Simulation summary

According to r²SCAN, LaAu in Cmcm, no. 63 has a bulk modulus B of 70 GPa.
According to r²SCAN+U+rVV10, Sr₂FeO₃Br in P4/nmm, no. 129 has a bulk modulus B of 57 GPa.
At the r²SCAN level, magnesium germanium nitride (MgGeN₂) in I4̄2d, no. 122 shows a bulk modulus B of 164 GPa.
At the r²SCAN level, V₅Ge₃ in I4/mcm, no. 140 shows a bulk modulus B of 143 GPa.
At the r²SCAN level, In₃O₄F in Cc, no. 9 shows a bulk modulus B of 140 GPa.
At the r²SCAN+rVV10 level, Ag₂HgSnTeS₃ in Cm, no. 8 shows a bulk modulus B of 46 GPa.
According to r²SCAN, Rh₂SbTe₃ in Pm, no. 6 has a bulk modulus B of 105 GPa.
According to r²SCAN+rVV10, La₂GeTe in R3̄m, no. 166 has a bulk modulus B of 57 GPa.
At the r²SCAN level, AuZnIn₂ in Amm2, no. 38 shows a bulk modulus B of 68 GPa.
According to r²SCAN, Ti3Si4 in Cmcm has a bulk modulus B of 142 GPa.
According to r²SCAN, Hf₃Ru₄In in R3̄m, no. 166 has a bulk modulus B of 205 GPa.
At the r²SCAN level, TlSO₃F in Pnma, no. 62 shows a bulk modulus B of 24 GPa.
At the r²SCAN level, strontium metaniobate (SrNb₂O₆) in C2/m, no. 12 shows a bulk modulus B of 97 GPa.
At the r²SCAN level, Sc3SiC in Pm-3m shows a bulk modulus B of 114 GPa.
According to r²SCAN, TiAuZn4 in P6/mmm has a bulk modulus B of 118 GPa.
At the r²SCAN level, Fe₂Ni₅Pd₂ in C2/m, no. 12 shows a bulk modulus B of 199 GPa.
According to r²SCAN, Ca₆TiO₈ in Fm3̄m, no. 225 has a bulk modulus B of 115 GPa.
According to r²SCAN+U, SrMn3O6 in Cc has a bulk modulus B of 104 GPa.
According to r²SCAN+rVV10, Y5AlTe4 in I4/m has a bulk modulus B of 62 GPa.
At the r²SCAN level, Ti₂Au₂In in P4/mbm, no. 127 shows a bulk modulus B of 129 GPa.
At the r²SCAN+rVV10 level, Cs2ReO3Cl3 in Pnma shows a bulk modulus B of 19 GPa.
At the r²SCAN+rVV10 level, TeSeF in P-1 shows a bulk modulus B of 26 GPa.
At the r²SCAN level, LaCuZn₄ in P6̄m2, no. 187 shows a bulk modulus B of 87 GPa.
At the r²SCAN level, Cu₄AgAu in F4̄3m, no. 216 shows a bulk modulus B of 143 GPa.